DFT results

With r²SCAN+U, we obtain for MgNiP2O7 (#5) a Mg rms displacement from equilibrium along a, ⟨u_a²⟩^(1/2), at 298 K of 0.103 angstrom, a root-mean-square displacement of magnesium atoms along b at 298 K of 0.072 angstrom, a root-mean-square displacement of magnesium along the c axis at 298 K of 0.095 angstrom, a Ni rms displacement from equilibrium along a, ⟨u_a²⟩^(1/2), at 298 K of 0.091 angstrom, a root-mean-square displacement of nickel atoms along b at 298 K of 0.067 angstrom and a root-mean-square displacement of nickel along the c axis at 298 K of 0.079 angstrom.
With r²SCAN+rVV10, we obtain for Ba2CuAsO (#11) an As rms displacement from equilibrium along a, ⟨u_a²⟩^(1/2), at 298 K of 0.096 angstrom, a root-mean-square displacement of arsenic atoms along b at 298 K of 0.084 angstrom, a root-mean-square displacement of arsenic along the c axis at 298 K of 0.105 angstrom, an O rms displacement from equilibrium along a, ⟨u_a²⟩^(1/2), at 298 K of 0.099 angstrom, a root-mean-square displacement of oxygen atoms along b at 298 K of 0.111 angstrom and a root-mean-square displacement of oxygen along the c axis at 298 K of 0.132 angstrom.
Calculations on CaMoO3 (#14) with r²SCAN+U yield an O rms displacement from equilibrium along a, ⟨u_a²⟩^(1/2), at 298 K of 0.081 angstrom, a root-mean-square displacement of oxygen atoms along b at 298 K of 0.079 angstrom and a root-mean-square displacement of oxygen along the c axis at 298 K of 0.080 angstrom.
Calculations on Ca2MnN3 (#2) with r2SCAN yield a N rms displacement from equilibrium along a, ⟨u_a²⟩^(1/2), at 298 K of 0.103 angstrom, a root-mean-square displacement of nitrogen atoms along b at 298 K of 0.089 angstrom and a root-mean-square displacement of nitrogen along the c axis at 298 K of 0.084 angstrom.
Calculations on CuPSe (Pnma) with r2SCAN yield a Se rms displacement from equilibrium along a, ⟨u_a²⟩^(1/2), at 298 K of 0.085 angstrom, a root-mean-square displacement of selenium atoms along b at 298 K of 0.100 angstrom and a root-mean-square displacement of selenium along the c axis at 298 K of 0.093 angstrom.
Calculations on ordered GaSb0.5P0.5 (#122) with r2SCAN yield a root-mean-square displacement of gallium along the c axis at 298 K of 0.093 angstrom, a r.m.s. amplitude of thermal vibration of Ga transverse to the c-axis at T = 298 K of 0.093 angstrom, a root-mean-square displacement of antimony along the c axis at 298 K of 0.089 angstrom, a r.m.s. amplitude of thermal vibration of Sb transverse to the c-axis at T = 298 K of 0.087 angstrom, a root-mean-square displacement of phosphorus along the c axis at 298 K of 0.084 angstrom and a r.m.s. amplitude of thermal vibration of P transverse to the c-axis at T = 298 K of 0.086 angstrom.
With r²SCAN+rVV10, we obtain for Cs2Rb2ZnAs2 (#166) a root-mean-square displacement of cesium along the c axis at 298 K of 0.170 angstrom, a r.m.s. amplitude of thermal vibration of Cs transverse to the c-axis at T = 298 K of 0.191 angstrom, a root-mean-square displacement of rubidium along the c axis at 298 K of 0.256 angstrom, a r.m.s. amplitude of thermal vibration of Rb transverse to the c-axis at T = 298 K of 0.173 angstrom, a root-mean-square displacement of zinc along the c axis at 298 K of 0.158 angstrom and a r.m.s. amplitude of thermal vibration of Zn transverse to the c-axis at T = 298 K of 0.155 angstrom.
With r2SCAN, we obtain for β-Zn3As2O6 an O rms displacement from equilibrium along a, ⟨u_a²⟩^(1/2), at 298 K of 0.133 angstrom, a root-mean-square displacement of oxygen atoms along b at 298 K of 0.115 angstrom and a root-mean-square displacement of oxygen along the c axis at 298 K of 0.123 angstrom.
With r2SCAN, we obtain for HfZrON2 (#107) a root-mean-square displacement of nitrogen along the c axis at 298 K of 0.098 angstrom and a r.m.s. amplitude of thermal vibration of N transverse to the c-axis at T = 298 K of 0.067 angstrom.
Calculations on NaErS2 (R-3m) with r2SCAN yield a root-mean-square displacement of sodium along the c axis at 298 K of 0.119 angstrom, a r.m.s. amplitude of thermal vibration of Na transverse to the c-axis at T = 298 K of 0.132 angstrom, a root-mean-square displacement of erbium along the c axis at 298 K of 0.095 angstrom, a r.m.s. amplitude of thermal vibration of Er transverse to the c-axis at T = 298 K of 0.077 angstrom, a root-mean-square displacement of sulfur along the c axis at 298 K of 0.091 angstrom and a r.m.s. amplitude of thermal vibration of S transverse to the c-axis at T = 298 K of 0.085 angstrom.
Calculations on Ca2(PO4)Cl (Pbcm) with r2SCAN yield an O rms displacement from equilibrium along a, ⟨u_a²⟩^(1/2), at 298 K of 0.090 angstrom, a root-mean-square displacement of oxygen atoms along b at 298 K of 0.088 angstrom, a root-mean-square displacement of oxygen along the c axis at 298 K of 0.096 angstrom, a Cl rms displacement from equilibrium along a, ⟨u_a²⟩^(1/2), at 298 K of 0.121 angstrom, a root-mean-square displacement of chlorine atoms along b at 298 K of 0.144 angstrom and a root-mean-square displacement of chlorine along the c axis at 298 K of 0.090 angstrom.
With r²SCAN+U, we obtain for LiFeO2 (Pna21) a Li rms displacement from equilibrium along a, ⟨u_a²⟩^(1/2), at 298 K of 0.106 angstrom, a root-mean-square displacement of lithium atoms along b at 298 K of 0.103 angstrom, a root-mean-square displacement of lithium along the c axis at 298 K of 0.111 angstrom, a Fe rms displacement from equilibrium along a, ⟨u_a²⟩^(1/2), at 298 K of 0.075 angstrom, a root-mean-square displacement of iron atoms along b at 298 K of 0.078 angstrom and a root-mean-square displacement of iron along the c axis at 298 K of 0.081 angstrom.
Calculations on monoclinic MgB12C2 with r2SCAN yield a Mg rms displacement from equilibrium along a, ⟨u_a²⟩^(1/2), at 298 K of 0.071 angstrom, a root-mean-square displacement of magnesium atoms along b at 298 K of 0.080 angstrom, a root-mean-square displacement of magnesium along the c axis at 298 K of 0.071 angstrom, a B rms displacement from equilibrium along a, ⟨u_a²⟩^(1/2), at 298 K of 0.055 angstrom, a root-mean-square displacement of boron atoms along b at 298 K of 0.056 angstrom and a root-mean-square displacement of boron along the c axis at 298 K of 0.055 angstrom.
Calculations on Ba3Ta2VO9 (#164) with r²SCAN+U yield a root-mean-square displacement of barium along the c axis at 298 K of 0.075 angstrom, a r.m.s. amplitude of thermal vibration of Ba transverse to the c-axis at T = 298 K of 0.074 angstrom, a root-mean-square displacement of tantalum along the c axis at 298 K of 0.051 angstrom, a r.m.s. amplitude of thermal vibration of Ta transverse to the c-axis at T = 298 K of 0.052 angstrom, a root-mean-square displacement of vanadium along the c axis at 298 K of 0.058 angstrom and a r.m.s. amplitude of thermal vibration of V transverse to the c-axis at T = 298 K of 0.057 angstrom.
With r2SCAN, we obtain for Na5Tb4Si4O16F (#82) a root-mean-square displacement of sodium along the c axis at 298 K of 0.159 angstrom, a r.m.s. amplitude of thermal vibration of Na transverse to the c-axis at T = 298 K of 0.109 angstrom, a root-mean-square displacement of terbium along the c axis at 298 K of 0.069 angstrom, a r.m.s. amplitude of thermal vibration of Tb transverse to the c-axis at T = 298 K of 0.064 angstrom, a root-mean-square displacement of silicon along the c axis at 298 K of 0.061 angstrom and a r.m.s. amplitude of thermal vibration of Si transverse to the c-axis at T = 298 K of 0.068 angstrom.
With r²SCAN+U, we obtain for Sr2Ni(BO3)2 (#12) a B rms displacement from equilibrium along a, ⟨u_a²⟩^(1/2), at 298 K of 0.070 angstrom, a root-mean-square displacement of boron atoms along b at 298 K of 0.069 angstrom, a root-mean-square displacement of boron along the c axis at 298 K of 0.078 angstrom, an O rms displacement from equilibrium along a, ⟨u_a²⟩^(1/2), at 298 K of 0.079 angstrom, a root-mean-square displacement of oxygen atoms along b at 298 K of 0.078 angstrom and a root-mean-square displacement of oxygen along the c axis at 298 K of 0.103 angstrom.
Calculations on Mg(H2PO4)2·2H2O (#14) with r²SCAN+rVV10 yield a P rms displacement from equilibrium along a, ⟨u_a²⟩^(1/2), at 298 K of 0.092 angstrom, a root-mean-square displacement of phosphorus atoms along b at 298 K of 0.085 angstrom, a root-mean-square displacement of phosphorus along the c axis at 298 K of 0.076 angstrom, an O rms displacement from equilibrium along a, ⟨u_a²⟩^(1/2), at 298 K of 0.117 angstrom, a root-mean-square displacement of oxygen atoms along b at 298 K of 0.119 angstrom and a root-mean-square displacement of oxygen along the c axis at 298 K of 0.108 angstrom.
Calculations on NiPtIrO6 (#163) with r²SCAN+U yield a root-mean-square displacement of nickel along the c axis at 298 K of 0.076 angstrom, a r.m.s. amplitude of thermal vibration of Ni transverse to the c-axis at T = 298 K of 0.067 angstrom, a root-mean-square displacement of platinum along the c axis at 298 K of 0.061 angstrom, a r.m.s. amplitude of thermal vibration of Pt transverse to the c-axis at T = 298 K of 0.051 angstrom, a root-mean-square displacement of iridium along the c axis at 298 K of 0.061 angstrom and a r.m.s. amplitude of thermal vibration of Ir transverse to the c-axis at T = 298 K of 0.051 angstrom.
With r2SCAN, we obtain for CuSeO4 (#62) an O rms displacement from equilibrium along a, ⟨u_a²⟩^(1/2), at 298 K of 0.108 angstrom, a root-mean-square displacement of oxygen atoms along b at 298 K of 0.100 angstrom and a root-mean-square displacement of oxygen along the c axis at 298 K of 0.111 angstrom.
Calculations on ScGa2 (#74) with r2SCAN yield a Sc rms displacement from equilibrium along a, ⟨u_a²⟩^(1/2), at 298 K of 0.084 angstrom, a root-mean-square displacement of scandium atoms along b at 298 K of 0.073 angstrom, a root-mean-square displacement of scandium along the c axis at 298 K of 0.086 angstrom, a Ga rms displacement from equilibrium along a, ⟨u_a²⟩^(1/2), at 298 K of 0.081 angstrom, a root-mean-square displacement of gallium atoms along b at 298 K of 0.099 angstrom and a root-mean-square displacement of gallium along the c axis at 298 K of 0.089 angstrom.
With r²SCAN+rVV10, we obtain for La3AgGeTe7 (#173) a root-mean-square displacement of tellurium along the c axis at 298 K of 0.103 angstrom and a r.m.s. amplitude of thermal vibration of Te transverse to the c-axis at T = 298 K of 0.104 angstrom.
With r²SCAN+U, we obtain for CoPtF6 (#148) a root-mean-square displacement of cobalt along the c axis at 298 K of 0.085 angstrom, a r.m.s. amplitude of thermal vibration of Co transverse to the c-axis at T = 298 K of 0.084 angstrom, a root-mean-square displacement of platinum along the c axis at 298 K of 0.073 angstrom, a r.m.s. amplitude of thermal vibration of Pt transverse to the c-axis at T = 298 K of 0.076 angstrom, a root-mean-square displacement of fluorine along the c axis at 298 K of 0.114 angstrom and a r.m.s. amplitude of thermal vibration of F transverse to the c-axis at T = 298 K of 0.106 angstrom.
Calculations on Ba(OH)Br (Pnma) with r2SCAN yield a H rms displacement from equilibrium along a, ⟨u_a²⟩^(1/2), at 298 K of 0.212 angstrom, a root-mean-square displacement of hydrogen atoms along b at 298 K of 0.321 angstrom, a root-mean-square displacement of hydrogen along the c axis at 298 K of 0.206 angstrom, a Br rms displacement from equilibrium along a, ⟨u_a²⟩^(1/2), at 298 K of 0.141 angstrom, a root-mean-square displacement of bromine atoms along b at 298 K of 0.154 angstrom and a root-mean-square displacement of bromine along the c axis at 298 K of 0.155 angstrom.
With r2SCAN, we obtain for KCr3S5 (#12) a S rms displacement from equilibrium along a, ⟨u_a²⟩^(1/2), at 298 K of 0.086 angstrom, a root-mean-square displacement of sulfur atoms along b at 298 K of 0.076 angstrom and a root-mean-square displacement of sulfur along the c axis at 298 K of 0.082 angstrom.
With r2SCAN, we obtain for Ba3Sb2O6 (#2) an O rms displacement from equilibrium along a, ⟨u_a²⟩^(1/2), at 298 K of 0.152 angstrom, a root-mean-square displacement of oxygen atoms along b at 298 K of 0.154 angstrom and a root-mean-square displacement of oxygen along the c axis at 298 K of 0.148 angstrom.
Calculations on CsIn7S9 (#59) with r²SCAN+rVV10 yield a S rms displacement from equilibrium along a, ⟨u_a²⟩^(1/2), at 298 K of 0.105 angstrom, a root-mean-square displacement of sulfur atoms along b at 298 K of 0.135 angstrom and a root-mean-square displacement of sulfur along the c axis at 298 K of 0.120 angstrom.
With r²SCAN+rVV10, we obtain for Cs2Ag2ZrTe4 (C222) a Zr rms displacement from equilibrium along a, ⟨u_a²⟩^(1/2), at 298 K of 0.104 angstrom, a root-mean-square displacement of zirconium atoms along b at 298 K of 0.115 angstrom, a root-mean-square displacement of zirconium along the c axis at 298 K of 0.104 angstrom, a Te rms displacement from equilibrium along a, ⟨u_a²⟩^(1/2), at 298 K of 0.128 angstrom, a root-mean-square displacement of tellurium atoms along b at 298 K of 0.139 angstrom and a root-mean-square displacement of tellurium along the c axis at 298 K of 0.129 angstrom.
With r2SCAN, we obtain for Ba2CuOsO6 (#139) a root-mean-square displacement of oxygen along the c axis at 298 K of 0.103 angstrom and a r.m.s. amplitude of thermal vibration of O transverse to the c-axis at T = 298 K of 0.100 angstrom.
Calculations on HgSnSe (#156) with r²SCAN+rVV10 yield a root-mean-square displacement of mercury along the c axis at 298 K of 0.133 angstrom, a r.m.s. amplitude of thermal vibration of Hg transverse to the c-axis at T = 298 K of 0.160 angstrom, a root-mean-square displacement of tin along the c axis at 298 K of 0.148 angstrom, a r.m.s. amplitude of thermal vibration of Sn transverse to the c-axis at T = 298 K of 0.135 angstrom, a root-mean-square displacement of selenium along the c axis at 298 K of 0.138 angstrom and a r.m.s. amplitude of thermal vibration of Se transverse to the c-axis at T = 298 K of 0.138 angstrom.
Calculations on Na3Ca3InP4 (P63mc) with r2SCAN yield a root-mean-square displacement of sodium along the c axis at 298 K of 0.190 angstrom, a r.m.s. amplitude of thermal vibration of Na transverse to the c-axis at T = 298 K of 0.154 angstrom, a root-mean-square displacement of calcium along the c axis at 298 K of 0.114 angstrom, a r.m.s. amplitude of thermal vibration of Ca transverse to the c-axis at T = 298 K of 0.132 angstrom, a root-mean-square displacement of indium along the c axis at 298 K of 0.100 angstrom and a r.m.s. amplitude of thermal vibration of In transverse to the c-axis at T = 298 K of 0.098 angstrom.
With r2SCAN, we obtain for NiCr2Se4 (#12) a Ni rms displacement from equilibrium along a, ⟨u_a²⟩^(1/2), at 298 K of 0.094 angstrom, a root-mean-square displacement of nickel atoms along b at 298 K of 0.096 angstrom, a root-mean-square displacement of nickel along the c axis at 298 K of 0.096 angstrom, a Cr rms displacement from equilibrium along a, ⟨u_a²⟩^(1/2), at 298 K of 0.082 angstrom, a root-mean-square displacement of chromium atoms along b at 298 K of 0.079 angstrom and a root-mean-square displacement of chromium along the c axis at 298 K of 0.079 angstrom.
Calculations on Cu(OH)F (#14) with r²SCAN+rVV10 yield a H rms displacement from equilibrium along a, ⟨u_a²⟩^(1/2), at 298 K of 0.127 angstrom, a root-mean-square displacement of hydrogen atoms along b at 298 K of 0.158 angstrom, a root-mean-square displacement of hydrogen along the c axis at 298 K of 0.156 angstrom, a F rms displacement from equilibrium along a, ⟨u_a²⟩^(1/2), at 298 K of 0.106 angstrom, a root-mean-square displacement of fluorine atoms along b at 298 K of 0.130 angstrom and a root-mean-square displacement of fluorine along the c axis at 298 K of 0.108 angstrom.